Calculated properties

Calculations on a nanosheet of GeSb₂Se₄ (biaxial in-plane strain ε = -0.75%) with HSE06@PBE (remark: doubtful) yield an electron affinity of 4.48 eV.
Calculations on PbZn2PSb (P4mm) (at 3 GPa) with DFT (r2SCAN) yield a volume of 24.0 Å³ per atom.
With DFT (PBE), we obtain for TiVGe₂Si₂ (F222, orthorhombic) (applied [001]–[100] shear of +3.38%) a density of states within about 0.2 eV of the Fermi level of 0.357 states/eV per atom.
Calculations on BaCr2Bi2O (P4/mmm) with revPBE yield a calculated band gap of 0.00 eV.
Calculations on B20 MnSi (P213) (-1.6% uniaxial strain along [111]) with DFT (r2SCAN) yield a density of states within about 0.2 eV of the Fermi level of 0.407 states/eV per atom, a spin polarisation near the Fermi level of -80.85 % and a largest spin moment on one atom of 1.130 μB. When unstrained MnSi (B20, P213) is measured, the ordered moment is 0.4 μB (for Mn, approximate, helical ordered state).
Calculations on wurtzite Si₀.₅Ge₀.₅ (P6₃mc, hexagonal) with hybrid DFT (HSE06) yield a calculated band gap of 0.99 eV. As measured, Si0.5Ge0.5 (alloy, amorphous) has an optical gap of 1.43 eV (film, hydrogenated a-Si,Ge:H, about 50 at.% Ge, magnetron sputtered, Tauc plot).
Calculations on Cs2LiGaCl6 (P4/mmm) with DFT (PBEsol) yield a hole mass (harmonic mean over directions) of 1.499 m_e.
With optB88-vdW, we obtain for Fe₃Co₃Pt₂ (Pmmm, orthorhombic) a density of states within about 0.2 eV of the Fermi level of 0.984 states/eV per atom, a spin polarisation near the Fermi level of -59.83 % and a largest spin moment on one atom of 2.809 μB.
Calculations on Co₅Ni₂SiGe₃ (P-6m2, hexagonal) with DFT (PBE) yield a density of states within about 0.4 eV of the Fermi level of 0.850 states/eV per atom, a spin polarisation near the Fermi level of -25.58 % and a largest spin moment on one atom of 0.889 μB.
With PBE+U, we obtain for RbMnBO₃ (P2₁3, cubic) a formation energy of -2.42 eV per atom.
With DFT (PBEsol), we obtain for ordered Sc₀.₂₅Ga₀.₂₅Al₀.₅N (Pm, monoclinic) ((010) biaxial strain, ε = +3%) a volume of 12.1 Å³ per atom.
With DFT (r2SCAN), we obtain for CuFeZr₂F₁₁ (C2/m, monoclinic) a largest spin moment on one atom of 3.730 μB.